Crystal & Symmetry & Case & Theory & Remark & Result & expt. \\
\hline
Cd2SiO4 & I4/mmm & - & GW (G₀W₀@PBE) & - & calculated min. direct gap 2.931 eV & - \\
In4AlP5 & R3m & - & GFN1-xTB (tight binding) & - & G_Hill 26.19 GPa; Young's modulus E in the Hill approximation 69.58 GPa; stiffness matrix element C11 105.4 GPa; stiffness matrix element C12 51.63 GPa; stiffness matrix element C13 44.09 GPa; stiffness matrix element C33 117.6 GPa & - \\
tetragonal Al6NbTi & P4/mmm, no. 123 & - & PET-OMat-S (machine-learned potential) & - & min. optical phonon freq. at Γ (imag. as negative) 146.7 cm^-1 & - \\
cubic hafnium nitride & Fm-3m, no. 225 & at the lattice parameters of InN & PET-OMat-S (machine-learned potential) & - & longitudinal sound velocity vl (polycrystalline) 4.857 km/s; speed of sound (shear waves, polycrystal) 2.792 km/s; Debye temperature from elastic constants 391.6 K & unstrained HfN (NaCl type, Fm-3m): Debye temperature = 291 K (298 K, diffraction, X-ray Debye-Waller factors) \\
cubic AlOs2Ta & Fm-3m, no. 225 & at the lattice parameters of VOs2Al & r2SCAN+rVV10 & - & calculated band gap 0.00 eV & - \\
trigonal WNbS3Te & P3m1, no. 156 & (0001) biaxial strain, ε = -0.8% & LDA & - & electronic DOS in a window of about ±0.2 eV centered on the Fermi energy 0.461 states/eV per atom & - \\
PtSnSe4 & - & ultrathin sheet & r2SCAN & - & calculated band gap 1.05 eV & - \\
trigonal MoCr2N3 & P-3m1, no. 164 & - & SevenNet-0 (machine-learned potential) & without LO-TO splitting & top zone-centre optical mode 657 cm^-1 & - \\
SnGeSe2 & R-3m & +0.75% uniaxial strain along [1-100] & PBE & - & cell length c 20.31 angstrom; D_calc 5.734 g/cm³; average nearest-neighbor distance ⟨dNN⟩ 2.900 angstrom; minimum first-shell distance around Sn 3.004 angstrom; maximum first-shell bond length around tin 3.009 angstrom; average transverse strain -0.206 % & - \\
cubic SnPbBa2O6 & Fm-3m, no. 225 & at a pressure of 6 GPa & PBE & - & calculated band gap 0.00 eV & - \\
monoclinic Ga2Ca3N4 & C2/c, no. 15 & at the lattice parameters of Ca3Al2N4 & GLLB-SC & - & hole effective mass (harmonic mean over directions) 0.704 m_0 & - \\
tetragonal silicon disulfide & - & uniaxially strained by -4.5% along [100] & r2SCAN & - & min. optical phonon freq. at Γ (imag. as negative) 125.1 cm^-1 & - \\